Simulation summary

Q: What does hybrid DFT (HSE06) give for Li6Mn2ON2S (space group #7)?
A: The calculated bandgap is 1.43 eV.

Q: What does DFT (r2SCAN) give for Au2Hf2O5 (space group #12)?
A: The average volume per atom is 14.1 Å^3/atom.

Task: estimate the r2SCAN+rVV10 result for KGaSe2 (space group #15).
Answer: ρ_calc 3.81 g/cc and E_coh per atom 3.42 eV per atom

Task: estimate the DFT (r2SCAN) result for Fe3NbO6 (space group Cc).
Answer: magnetization M 0.00 μ_B/atom